First-principles data

Q: What does r2SCANh give for TlCu₄Mg₈Al₃Se₁₆ (space group P4̄m2)?
A: The enthalpy of formation is -1.08 eV/atom.

Q: What does r²SCAN give for CsMn6Ir4As2 (space group I4/mmm)?
A: The enthalpy of formation is -0.51 eV/atom.

Task: estimate the r²SCAN result for Be₄ThN₄ (space group I4/m).
Answer: calculated energy gap 1.09 eV

Task: estimate the r2SCAN+rVV10 result for Ag₆BiO₈(CO₃) (space group R3m) (remark: the magnetic order is undecided).
Answer: largest site-resolved magnetic moment 0.20 Bohr magnetons, Js 0.06 T, absolute value of the spin polarization at EF 0.00 % and ferromagnetic stabilization energy relative to the lowest competing magnetic order 0.0 meV per magnetic atom

Task: estimate the HSE06 result for Mg₈Si₇PoF₄₈ (space group R3̄).
Answer: enthalpy of formation -3.39 eV/atom

Q: What does RPBE against the same mixture relaxed again give for SrB₁₂O₁₉ (space group Pmn2₁) (compare: mixture)?
A: The energy above the competing-phase mixture (RPBE) is 62 meV per atom.

Q: What does r²SCAN give for antiperovskite Ni₃InN?
A: The enthalpy of formation is -0.14 eV/atom.

Q: What does r2SCAN+U give for Lu₂Co(SO₄)₂(TeO₃)₂ (space group P1̄) (remark: the magnetic order is undecided)?
A: The largest site-resolved magnetic moment is 2.61 Bohr magnetons, the Js is 0.12 T and the ferromagnetic stabilization energy relative to the lowest competing magnetic order is -1 meV per magnetic atom.

Q: What does r²SCAN give for the (101) facet of YNbO₄ (space group I4₁/amd)?
A: The ionization potential (IP) is 6.23 eV.

Task: estimate the r2SCAN+rVV10 result for KY₂ThSb₂Te₂ (space group P6₃/mmc).
Answer: net magnetization 0.00 Bohr magnetons per atom

Q: What does G₀W₀@r2SCAN, before the exciton give for cubic Na₂WO₄?
A: The calculated G0W0 band gap without excitonic effects is 7.86 eV.

Task: estimate the PBEsol result for Ba₂Sr₃Sc₄Rh₂Si₂O₁₀ (space group I4/mmm).
Answer: net magnetization 0.00 Bohr magnetons per atom